{"formula": "WVO5", "sg": "P4/n, tetragonal", "xc": "r2SCAN+U", "average volume per atom [Å³ per atom]": 13.7}
{"formula": "AlFeBO4", "sg": "Pnma, orthorhombic", "xc": "r2SCAN+U", "average volume per atom [Å³ per atom]": 9.0}
{"formula": "FeO", "sg": "C2/c, monoclinic", "xc": "r2SCAN+U", "formation enthalpy [eV atom⁻¹]": -1.43, "measured": "FeO (Fm-3m): formation enthalpy -271.9 kJ/mol (298 K)"}
{"formula": "KNi4Sb2", "sg": "R-3m", "case": "compare: mixture", "xc": "RPBE", "DFT-RPBE band gap energy E_g [eV]": 0.00}